{"compound": "LaCuSnTeSe₂", "space_group": "Cmcm", "method": "r2SCAN+rVV10", "number of 4p electrons per selenium atom in filled states": 4.6, "band center ε_4p − E_VBM of occupied Se states [eV]": -2.69}
{"compound": "La3Si6N11", "space_group": "P4bm", "method": "r²SCAN", "energy separation between the two highest valence bands [eV]": 0.12}
{"compound": "AlPO4-31", "space_group": "R-3", "experimental value": "AlPO4 (trigonal, P3121): density 2.566 g/cm³ (293 K)", "method": "r²SCAN", "energy above the convex hull [meV atom⁻¹]": 15, "cohesive energy [eV per atom]": 5.90, "volumetric mass density [g cm⁻³]": 1.93}
{"compound": "YPt₂Ga₂", "space_group": "P4/nmm", "method": "r²SCAN", "maximum ρλ over the transport axes [×10⁻¹⁶ Ω m²]": 38.3}
{"compound": "FeRh₂Pt", "space_group": "I-4m2", "method": "r²SCAN", "ε_1 at 633 nm": -19, "imaginary part of the dielectric function at 633 nm": 46}
{"compound": "Ni₃Rh₃Zn", "space_group": "R-3", "method": "r²SCAN", "Ni magnetic moment [μB]": 0.87, "Rh magnetic moment [μB]": 0.67}
{"compound": "CsK₂SrCl₅", "space_group": "Immm", "method": "r2SCAN+rVV10 shifted to the HSE06 gap", "n_a(589 nm)": 1.58, "index of refraction for b-polarized light (589 nm)": 1.57, "n (E ∥ c, λ = 589 nm)": 1.58}
{"compound": "CoPd6Ag", "space_group": "P4/mmm", "method": "r²SCAN", "volume dependence of the magnetic moment, ∂ln m/∂ln V": 0.53, "inverse volume compressibility [GPa]": 165}
{"compound": "Fr₃Hg₂F₉", "space_group": "P-3m1", "method": "r²SCAN", "CBM effective mass [m0]": 2.50}
{"compound": "LiGdP₂S₆", "space_group": "P-1", "method": "r²SCAN", "calculated minimum vertical gap between the valence and conduction bands [eV]": 2.53}
{"compound": "BaCa₂LaPt", "space_group": "P4/mmm", "method": "r²SCAN", "density of states at the Fermi level [per eV per atom]": 0.73}
{"compound": "CaCu5-type YCu5", "space_group": "P6/mmm", "method": "r²SCAN", "ratio of absorption cross-section to particle volume for a small sphere suspended in water at wavelengths of 400 to 700 nm [μm²/μm³]": 27, "ratio of absorption cross-section to particle volume for a small sphere suspended in water at wavelengths of 700 to 1350 nm [μm²/μm³]": 3.4}
{"compound": "HfCo₄Ga", "space_group": "F-43m", "method": "r²SCAN", "number of 4p electrons per gallium atom in filled states": 2.7, "barycentre of the filled part of the Ga 4p band referenced to the Fermi energy [eV]": -3.82}
{"compound": "KCoP₃O₉", "space_group": "P-6c2", "method": "r2SCAN+U", "K/μ": 2.01, "longitudinal wave speed c_L [km s⁻¹]": 6.18, "shear wave velocity [km s⁻¹]": 3.38, "average sound velocity [km s⁻¹]": 3.77, "T_D [K]": 472, "amorphous limit of the lattice thermal conductivity [W/(m·K)]": 1.3}
{"compound": "YPdGa₃", "space_group": "Pnma", "method": "r²SCAN", "number of 4d electrons per yttrium atom in filled states": 2.1, "barycentre of the filled part of the Y 4d band referenced to the Fermi energy [eV]": -2.31, "number of 4d electrons per palladium atom in filled states": 9.2, "barycentre of the filled part of the Pd 4d band referenced to the Fermi energy [eV]": -3.98, "number of 4s electrons per gallium atom in filled states": 1.1, "barycentre of the filled part of the Ga 4s band referenced to the Fermi energy [eV]": -6.51}
{"compound": "Rb₃YCl₆", "space_group": "C2/c", "method": "r2SCAN+rVV10", "cell volume per atom [Å³ per atom]": 31.0}